DFT results

We ran HSE06-D3(BJ)//r2SCAN+rVV10 on MoCl5 adsorbed on a full inhibitor layer of butanal (bound by butanal + H* → C4H9O*; 3.0 per nm²), less one molecule per cell, on hydroxylated monoclinic ZrO2(-111), with 4.5 bridging OH per nm² (1.33 nm² cell) (remark: not checked against measurements) and found that its molecular adsorption energy (negative if bound) is -1.86 eV. When Mo(CO)6 adsorbed on a full inhibitor layer of trichloro(propyl)silane (bound by Si(nPr)Cl3 → SiC3H7Cl2* + Cl*; 1.7 per nm²), less one molecule per cell, on bare TiN(100) slab (simulation cell cross-section 1.78 nm²) is calculated with r2SCAN+rVV10 (remark: its electronic state is in doubt), the shortest distance from the molecule's O to the surface's Ti is 2.38 Å, the height of the precursor's Mo above the undisturbed layer's top heavy atom is -1.5 Å and the net Bader charge of the adsorbed molecule is -0.13 e. When the reaction Al(iBu)3 → C12H26Al* + H* (by C-H scission; Al(iBu)3 = triisobutylaluminium) at a full inhibitor layer of aniline (bound by aniline → C6H6N* + ½ H2; 2.7 per nm²) on clean (110) facet of W (supercell area 1.48 nm², p_gas = 10 Pa) is calculated with transition-state theory on r2SCAN+rVV10 (remark: not checked against measurements; assumes that the H is carried off; with estimated vibrations), the log10 of the net rate per site in s⁻¹, ignoring competing reactions (150 °C) is -7.9, the log10 of the net rate per site in s⁻¹, ignoring competing reactions (250 °C) is -5.5 and the log10 of the net rate per site in s⁻¹, ignoring competing reactions (350 °C) is -5.1. When the reaction Mo(CO)6 → MoC6O6* (in which the surface's O-H bond parts) on HfO₂(1̄11) (monoclinic, hydroxylated, terminal OH 2.3/nm², bridging OH 2.3/nm²) (supercell area 1.31 nm², p_gas = 10 Pa) is calculated with transition-state theory on HSE06-D3(BJ)//r2SCAN+rVV10 (remark: r2SCAN+rVV10 missed its lab check on sticking probabilities; the product can fall back, so it assumes a further step that takes 1 s), the log10 of the net rate per site in s⁻¹, ignoring competing reactions (150 °C) is -1.9, the log10 of the net rate per site in s⁻¹, ignoring competing reactions (250 °C) is -4.5, the log10 of the net rate per site in s⁻¹, ignoring competing reactions (350 °C) is -6.2 and the log10 of the net rate per site in s⁻¹, ignoring competing reactions (450 °C) is -7.4. When a full inhibitor layer of bis(dimethylamino)dimethylsilane (bound by SiMe2(NMe2)2 + H* → SiC4H12N* + C2H7N) on native oxide of molybdenum, modeled as amorphous MoO₃ with 4.1 OH per nm² (1.46 nm² surface unit cell, packing density 2.0 molecules/nm²) is calculated with r2SCAN+rVV10 (remark: this method missed its lab check on layers' densities and losses; one patch of a glass that a learned potential made; this layer may not form), the mean reaction energy per molecule is -1.16 eV. We ran transition-state theory on r2SCAN+rVV10 on the reaction MoCl5 → MoCl4* + Cl* at a full inhibitor layer of (dimethylamino)trimethylsilane (bound by SiMe3(NMe2) → SiC5H14N* + ½ H2; 2.2 per nm²), less one molecule per cell, on clean (101̄0) facet of Ru (supercell area 0.92 nm², p_gas = 10 Pa) (remark: not checked against measurements; r2SCAN+rVV10's magnetism here may be an artefact; the product can fall back, so it assumes a further step that takes 1 s; with estimated vibrations) and found that its log10 of the net rate per site in s⁻¹, ignoring competing reactions (250 °C) is 2.2, its log10 of the net rate per site in s⁻¹, ignoring competing reactions (400 °C) is 1.8 and its log10 of the net rate per site in s⁻¹, ignoring competing reactions (550 °C) is 1.5. We ran transition-state theory on r2SCAN+rVV10 on the reaction [C4H10O3P]* + HfCl4 → Cl* + [C4H10O3P]HfCl3* at a full inhibitor layer of butylphosphonic acid (bound by BuPO3H2 → PC4H10O3* + ½ H2; 5.4 per nm²), less one molecule per cell, on clean (0001) facet of Co (supercell area 1.47 nm², p_gas = 10 Pa) (remark: not checked against measurements; from a constrained structure, not a true saddle; the top may be a constrained point on the way into the layer; with estimated vibrations) and found that its Arrhenius activation energy of the reaction from the adsorbed state (250 °C) is 0.54 eV, its log10 of the prefactor of the reaction from the adsorbed state in s⁻¹ (250 °C) is 12.1, its log10 of the rate constant of the reaction from the adsorbed state in s⁻¹ (250 °C) is 6.9, its log10 of the reverse rate constant in s⁻¹ (250 °C) is -1.8 and its log10 of the forward rate per site in s⁻¹, ignoring the reverse reaction (250 °C) is -2.2. When bis(ethylcyclopentadienyl)ruthenium adsorbed on a full inhibitor layer of phenylphosphonic acid (bound by PhPO3H2 + OH* → PC6H6O3* + H2O; 3.4 per nm²), less one molecule per cell, on amorphous SiO₂ with 4.1 OH/nm² (supercell area 1.45 nm², p_gas = 10 Pa) is calculated with transition-state theory on r2SCAN+rVV10 (remark: not checked against measurements; one patch of a glass that a learned potential made; the slab has a lower form; with estimated vibrations), the log10 of the equilibrium fractional coverage by the intact molecule, ignoring reactions (250 °C) is -8.2. We ran transition-state theory on optB88-vdW//r2SCAN+rVV10 on the reaction O-H* + Ru(EtCp)2 → O-Ru(EtCp)* + EtCpH (Ru(EtCp)2 = bis(ethylcyclopentadienyl)ruthenium) on hydroxylated rutile SnO₂(110) (4.7 terminal and 4.7 bridging OH per nm²) (supercell area 1.29 nm², p_gas = 10 Pa) (remark: r2SCAN+rVV10 missed its lab check on sticking probabilities; an electron probably moves on adsorption; sensitive to the slab's thickness) and found that its log10 of the net rate per site in s⁻¹, ignoring competing reactions (150 °C) is -9.5, its log10 of the net rate per site in s⁻¹, ignoring competing reactions (250 °C) is -7.6, its log10 of the net rate per site in s⁻¹, ignoring competing reactions (350 °C) is -6.3 and its log10 of the net rate per site in s⁻¹, ignoring competing reactions (450 °C) is -5.4. We ran transition-state theory on r2SCAN+rVV10 on the reaction Mo(CO)6 → Mo(CO)5* + CO* (and then CO leaves to the gas) on Cu(100), with half a layer of Cl in fourfold hollows (c(2×2)) (1.01 nm² cell, gas at 10 Pa) (remark: this method missed its lab check on sticking probabilities) and found that its Arrhenius activation energy of the reaction from the adsorbed state (250 °C) is 1.45 eV, its log10 of the prefactor of the reaction from the adsorbed state in s⁻¹ (250 °C) is 13.3, its log10 of the rate constant of the reaction from the adsorbed state in s⁻¹ (250 °C) is -0.6, its log10 of the reverse rate constant in s⁻¹ (250 °C) is 6.3 and its log10 of the reaction probability per collision (250 °C) is -14.2. We ran RPBE//r2SCAN+rVV10 on the reaction EtOH → OEt* + H* (by O-H scission, with the H going to the surface's N; EtOH = ethanol) on bare cubic TaN(100), distorted (1.54 nm² cell) (remark: not checked against measurements; a structure isn't fully relaxed; its electronic state is in doubt; the ideal slab's distortion is peculiar to this cell) and found that its reaction energy (from the separated reactants to the adsorbed products) is -0.86 eV. We ran transition-state theory on optB88-vdW//r2SCAN+rVV10 on the reaction SiCl4 → SiCl3* + Cl* on p(2×2) asymmetric-dimer structure of clean Si₀.₅Ge₀.₅(100) (supercell area 1.22 nm², p_gas = 10 Pa) (remark: r2SCAN+rVV10 missed its lab check on sticking probabilities; a lower path may exist; one random arrangement of the alloy; the product may have a lower form; the saddle covers only part of the step) and found that its log10 of the net rate per site in s⁻¹, ignoring competing reactions (250 °C) is 1.0, its log10 of the net rate per site in s⁻¹, ignoring competing reactions (350 °C) is 0.9 and its log10 of the net rate per site in s⁻¹, ignoring competing reactions (450 °C) is 0.6. We ran r2SCAN+rVV10 on the reaction Mo(MeCp)(CO)2(NO) → Mo(MeCp)(CO)(NO)* + CO (Mo(MeCp)(CO)2(NO) = dicarbonyl(methylcyclopentadienyl)(nitrosyl)molybdenum) on amorphous WO3 with 4.1 OH per nm² (a model of tungsten's native oxide) (1.46 nm² cell) (remark: not checked against measurements; one patch of a glass that a learned potential made) and found that its reaction energy (from the separated reactants to the adsorbed products) is 0.17 eV, its reaction energy (from the separated reactants to the separated products) is 0.34 eV and its desorption energy of the gaseous product is 0.18 eV. We ran transition-state theory on r2SCAN+rVV10 on the reaction Ru(tmm)(CO)3 → C7H5O3Ru* + H* (by C-H scission; Ru(tmm)(CO)3 = tricarbonyl(trimethylenemethane)ruthenium) on bare Ta(110) (1.23 nm² cell, gas at 10 Pa) (remark: this method missed its lab check on sticking probabilities; the adsorbed molecule has a nearly broken bond) and found that its Arrhenius activation energy of the reaction from the adsorbed state (250 °C) is 0.41 eV, its log10 of the prefactor of the reaction from the adsorbed state in s⁻¹ (250 °C) is 13.2 and its log10 of the rate constant of the reaction from the adsorbed state in s⁻¹ (250 °C) is 9.3. We ran transition-state theory on r2SCAN+rVV10 on the reaction N-H* + RuCp2 → N-Ru(C5H5)* + CpH (RuCp2 = bis(cyclopentadienyl)ruthenium) on a-Si₃N₄ surface at coverages of 4.3 nm⁻² for F and 4.3 nm⁻² for NH (supercell area 1.16 nm², p_gas = 10 Pa) (remark: not checked against measurements; its edge-sharing tetrahedra may be unusually reactive; one patch of a glass that a learned potential made; the slab has a lower form) and found that its Arrhenius activation energy of desorption of the gaseous product (250 °C) is 1.71 eV, its log10 of the prefactor of desorption of the gaseous product in s⁻¹ (250 °C) is 19.1 and its log10 of the rate constant of desorption of the gaseous product in s⁻¹ (250 °C) is 2.7. We ran transition-state theory on HSE06-D3(BJ)//r2SCAN+rVV10 on MoCl5 adsorbed on a full inhibitor layer of trimethoxy(phenyl)silane (bound by SiPh(OMe)3 + H* → SiC8H11O2* + CH4O; 1.8 per nm²), less one molecule per cell, on amorphous Al₂O₃ with 7.2 OH/nm² (simulation cell cross-section 1.11 nm²) (remark: not checked against measurements; one patch of a glass that a learned potential made; the slab has a lower form; with estimated vibrations) and found that its Arrhenius activation energy of molecular desorption (400 °C) is 1.78 eV, its log10 of the rate constant of molecular desorption in s⁻¹ (250 °C) is 1.0, its log10 of the rate constant of molecular desorption in s⁻¹ (400 °C) is 4.9 and its log10 of the rate constant of molecular desorption in s⁻¹ (550 °C) is 7.3. When the reaction Si-H* + HfCl4 → Si-Cl* + HfHCl3 on H-terminated Si(110) (one H per top-layer Si atom) (supercell area 1.25 nm², p_gas = 10 Pa) is calculated with transition-state theory on rev-vdW-DF2//r2SCAN+rVV10 (remark: this method missed its lab check on sticking probabilities), the Arrhenius activation energy of the reaction from the adsorbed state (250 °C) is 1.32 eV, the log10 of the rate constant of the reaction from the adsorbed state in s⁻¹ (250 °C) is -0.8, the log10 of the reverse rate constant in s⁻¹ (250 °C) is 9.5 and the log10 of the reaction probability per collision (250 °C) is -14.5. When the reaction HfCp(OMe)3 → C8H13HfO3* + H* (by C-H scission; HfCp(OMe)3 = (cyclopentadienyl)trimethoxohafnium) on bare C54 TiSi₂(001) surface (simulation cell cross-section 1.57 nm²) is calculated with RPBE//r2SCAN+rVV10 (remark: not checked against measurements; other bonds change too; the slab has a lower form), the reaction energy (from the separated reactants to the adsorbed products) is -0.59 eV. When the reaction Ta(NtBu)(NMe2)3 → Ta(NtBu)(NMe2)2* + NMe2* (Ta(NtBu)(NMe2)3 = (tert-butylimido)tris(dimethylamido)tantalum) at a full inhibitor layer of aniline (bound by aniline → C6H6N* + ½ H2; 2.6 per nm²), less one molecule per cell, on clean (110) facet of Mo (simulation cell cross-section 1.54 nm²) is calculated with optB88-vdW//r2SCAN+rVV10 (remark: not checked against measurements; from a constrained structure, not a true saddle; its electronic state is in doubt), the activation barrier (from the adsorbed state) is 0.67 eV. We ran transition-state theory on r2SCAN+rVV10 on the reaction Ru(C5H5)(CO)2* + H2 → RuH(CO)2* + CpH on amorphous Ta₂O₅ (4.7 OH/nm²) after O-H* + RuCpEt(CO)2 → O-Ru(C₅H₅)(CO)₂* + C₂H₆ (supercell area 1.27 nm², p_gas = 10 Pa) (remark: not checked against measurements; a higher saddle may lie on the way; one patch of a glass that a learned potential made; the slab has a lower form) and found that its log10 of the prefactor of the reaction from the adsorbed state in s⁻¹ (250 °C) is 10.2 and its log10 of the rate constant of the reaction from the adsorbed state in s⁻¹ (250 °C) is -2.3. When bis(ethylcyclopentadienyl)ruthenium adsorbed on a full inhibitor layer of aniline (bound by aniline → aniline*; 1.3 per nm²), less one molecule per cell, on clean (111) facet of Ir (simulation cell cross-section 1.59 nm²) is calculated with rev-vdW-DF2//r2SCAN+rVV10 (remark: not checked against measurements), the molecular adsorption energy (negative if bound) is -1.08 eV. We ran transition-state theory on r2SCAN+rVV10 (no better than guessing on published processes) on the initial uptake of bis(acetylacetonato)dicarbonylruthenium with no inhibitor on wurtzite CoO(0001) with 5.7 bridging OH per nm² (a model of cobalt's native oxide) versus amorphous SiO2 with 4.1 OH per nm² (precursor at 10 Pa) (remark: this method missed its lab check on sticking probabilities; first steps on ideal surfaces, not a film's selectivity; one patch of a glass that a learned potential made; the limits are for a further step that takes 1 s or no time; the slab has a lower form; this approach missed its lab check on selectivity; uptake on SiO2 is rough; uptake on oxidised Co may be too low) and found that its lower limit of log10 of the uptake rate on oxidised Co over that on SiO2 (150 °C) is -0.7, its lower limit of log10 of the uptake rate on oxidised Co over that on SiO2 (350 °C) is 1.6, its upper limit of log10 of the uptake rate on oxidised Co over that on SiO2 (150 °C) is 4.3 and its upper limit of log10 of the uptake rate on oxidised Co over that on SiO2 (350 °C) is 3.7. We ran r2SCAN+rVV10 on the reaction [C4H9O3P]* + MoCl5 → Cl* + [C4H9O3P]MoCl4* at a full inhibitor layer of butylphosphonic acid (bound by BuPO3H2 → PC4H10O3* + H*; 2.8 per nm²), less one molecule per cell, on wurtzite-type CoO(0001) surface with a bridging OH coverage of 5.7 nm⁻² (model of the native oxide of Co) (simulation cell cross-section 1.40 nm²) (remark: not checked against measurements; a lower path may exist; from a constrained structure, not a true saddle; its electronic state is in doubt; the reference layer relaxed to a lower form; the top may be a constrained point on the way into the layer) and found that its transition-state energy (relative to the separated reactants) is -1.01 eV. When the reaction O-H* + Ru(tmm)(CO)3 → O-Ru(CO)3(tmm·H)* (Ru(tmm)(CO)3 = tricarbonyl(trimethylenemethane)ruthenium) at a full inhibitor layer of acetylacetone (enol) (bound by Hacac + OH* → C5H7O2* + H2O; 2.5 per nm²), less one molecule per cell, on native-oxide model for ruthenium consisting of a disordered RuO₂ layer on Ru(0001) with 3.8 OH per square nanometre (supercell area 1.57 nm², p_gas = 10 Pa) is calculated with transition-state theory on r2SCAN+rVV10 (remark: not checked against measurements; from a constrained structure, not a true saddle; one patch of a glass that a learned potential made; the product can fall back, so it assumes a further step that takes 1 s; the true top may be higher; with estimated vibrations), the log10 of the net rate per site in s⁻¹, ignoring competing reactions (150 °C) is -6.7, the log10 of the net rate per site in s⁻¹, ignoring competing reactions (250 °C) is -8.1 and the log10 of the net rate per site in s⁻¹, ignoring competing reactions (350 °C) is -9.0.